Simulation summary

[r2SCAN+rVV10] Ag1 Sb1 Te2 [R-3m, #166], V_Ag×, μ_Ag at the Ag-rich limit: ΔEf = -0.11 eV
[r²SCAN] zinc blende GeSi: minimum site-exchange energy of two unlike atoms = -0.03 eV
[r²SCAN] F2 In1 Mg4 Na3 O22 Si8 [P1, #1]: E_form = -2.96 eV/atom
[r²SCAN] Cd1 Pd1 Zr4(110) slab [P4/mmm, #123]: workfunction = 3.81 eV
[r²SCAN] Al1 B8 Rh18 Zn10 [P4/mbm, #127]: mean linear thermal expansion coefficient at 300 K within the full quasi-harmonic approximation (r2SCAN) = 10.3 ×10⁻⁶ K⁻¹, r²SCAN fraction of the positive part of CTE(300 K) compensated by modes with γi < 0 = 0.00 %
[the study of doping limits (r2SCAN+rVV10, against HSE06's band edges)] CdInPSe [R3m]: n-type pinning energy below the CBM = -0.47 eV, p-type Fermi-level pinning energy above the valence-band maximum = 0.51 eV
[HSE06] Be1 Cu2 Ge1 S4 [I-42m, #121]: calculated bandgap = 1.55 eV
[r²SCAN] Sr2Ni [Pnma]: mean E_vac for a set of vacancies = 1.30 eV